[MACE-MPA-0+D3(BJ) (machine-learned potential)] BiSbTe3 (P3m1, No. 156): volume = 32.7 Å³ per atom
[PBEsol] Ge2SSe (P1, No. 1): electron effective mass = 0.26 electron masses
[PBEsol] CaLiO2 (P4/mmm): volume = 11.3 Å³ per atom
[PBE+D2] Sc2Ge2Se5 (P-3m1, No. 164): formation energy = -0.98 eV per atom
[MACE-MPA-0+D3(BJ) (machine-learned potential)] In2GaAlAs4 (Cm, No. 8): volume = 25.6 Å³ per atom
[MS2] FeBi2Se4, two-dimensional crystal, +1.5% biaxial strain in its plane: work function = 5.10 eV
[RPBE+SOC] ScNbN2Br2 (P-6m2): density of states within about 0.2 eV of the Fermi level = 0.732 states/eV per atom
[PBEsol] B4 zinc oxide: electron effective mass = 0.13 electron masses; vs measured: electron mass 0.27 m_e (mean value)